Computed values

## CeTh2O6 (Immm)
r2SCAN meta-GGA results
formation energy from the elements: -4.0 eV/atom

## SrSb2(10-2) (P2_1/m)
r2SCAN meta-GGA results
remark: on (10−2), O next to Sr, H to Sb and Sr
E_a(H2O* dissociation, r2SCAN): 0.51 eV
energy of the H2O dissociation transition state with the r2SCAN functional: -0.48 eV

## Sr3BiN (P6_3/mmc)
r2SCAN meta-GGA results
ρ_calc: 5.44 g/cm^3
energy relative to competing phases: 15 meV per atom
cohesive energy: 3.55 eV/atom

## BaSn3(30-31) (P6_3/mmc)
r2SCAN meta-GGA results
surface energy σ: 0.4 J/m^2